DFT results

| crystal | system | method | remark | Hf 4f7/2 core-level shift with respect to the substrate line [eV] |
|---|---|---|---|---|
| fluorinated m-HfO2(-111) at a coverage of 18.3 F atoms nm⁻² | surface Hf atom (bonded to 4 F and 4 O; 2.3 Å below the adsorbate-free surface's top heavy atom) beside intact adsorbed H2O2, adsorbed at an areal density of 0.76/nm² | HSE06 ΔSCF on r2SCAN+rVV10 geometries | its lab check passed, but had no case like this; the surface is metastable, as it has a lower form; a bond of the surface opens; less sure for a transition metal in a compound | 1.13 |